With DFT (LDA), we obtain for a (100) surface slab of YScGa (slab thickness of about 8 Å, indexed in the ordered cell, Ga atoms nearest the surface replaced with In) a computed VBM–CBM gap of 0.00 eV. Calculations on Mn2Fe2Co2SnSi [P-4m2] with DFT-HSE06 yield a computed VBM–CBM gap of 0.00 eV. Calculations on the Hf4MoPd(110) surface [P4/mmm] (11.7 Å thick film) with DFT-PBEsol yield a computed VBM–CBM gap of 0.00 eV. Calculations on KCa2BiO5 [Immm] with r²SCAN+D4 yield a computed VBM–CBM gap of 1.88 eV. Calculations on the Hf2Nb2CN3(110) surface [P2/m] (5.3 Å thick film) with HISS yield a computed VBM–CBM gap of 0.00 eV. With r²SCAN+D3(BJ), we obtain for the HfZr2CN2(110) surface [I4/mmm] (4.6 Å thick film) a computed VBM–CBM gap of 0.00 eV. Calculations on a (0001) slab of SnTe2 (tin ditelluride) [P-3m1] (17.1 Å thick film) with DFT-HSE06 yield a computed VBM–CBM gap of 0.00 eV. Calculations on the FrScSe2(11-20) surface [P6_3/mmc] (6.0 Å thick film) with DFT-r2SCAN yield a computed VBM–CBM gap of 1.47 eV.